{"formula": "HfSe3", "sg": "P21/m", "xc": "r2SCAN", "onset of strong absorption (10 per μm) [eV]": 1.805, "reflectance at 589 nm [%]": 33.71, "refractive index at 589 nm": 3.555, "extinction coefficient at 589 nm": 0.838, "refractive index at 193 nm": 1.856, "extinction coefficient at 193 nm": 2.066}
{"formula": "MgPb3S3Se", "sg": "R3m", "case": "+4.5% biaxial strain in the (0001) plane", "xc": "TASK", "onset of strong absorption (10 per μm) [eV]": 2.983, "reflectance at 589 nm [%]": 28.17, "refractive index at 589 nm": 3.262, "extinction coefficient at 589 nm": 0.038, "refractive index at 193 nm": 1.093, "extinction coefficient at 193 nm": 1.779}
{"formula": "Ti2PtNiSi2", "sg": "R3m", "case": "+2.4% uniaxial strain along [11-20], other dimensions held", "xc": "HSE06", "onset of strong absorption (10 per μm) [eV]": 1.937, "reflectance at 589 nm [%]": 51.24, "refractive index at 589 nm": 5.815, "extinction coefficient at 589 nm": 1.120, "refractive index at 193 nm": 2.010, "extinction coefficient at 193 nm": 2.205}
{"formula": "GeS", "sg": "P4/nmm", "xc": "LDA", "remark": "doubtful", "onset of strong absorption (10 per μm) [eV]": 0.688, "reflectance at 589 nm [%]": 65.38, "refractive index at 589 nm": 5.639, "extinction coefficient at 589 nm": 4.590, "refractive index at 193 nm": 1.131, "extinction coefficient at 193 nm": 1.919, "measured": "GeS (Pnma): refractive index = 3.267 (at 589 nm)"}